First-principles data

rev-vdW-DF2 predicts that Ni2Se3 (R-3m, no. 166) (under an applied pressure of 4.5 GPa) has an electronic DOS in a window of about ±0.2 eV centered on the Fermi energy of 0.426 states/eV per atom.

PBEsol+D3 gives carbon dioxide (P4_2/mnm, no. 136) (under an applied pressure of 1 GPa) a lowest optical-branch frequency at the BZ center (negative for an imaginary mode) of 131.6 cm-1.

DFT (PBEsol) gives ordered Mg0.5Cd0.25Zn0.25Te (Cm, no. 8) (-0.5% uniaxial deformation along [001]) an average volume per atom of 32.1 Å^3/atom.

r2SCAN+D3(BJ) gives C12Cl8N4O2 (C2/m, no. 12) an average volume per atom of 15.8 Å^3/atom.